Formula; Functional; Remark; Segregation energy from its most stable site in bulk Rh (negative if bound) [eV]
grain-boundary diffusion of W along the Σ11 (113)[1-10] symmetric tilt boundary of fcc Rh; RPBE; the same calculation in r2SCAN missed its lab check; 0.00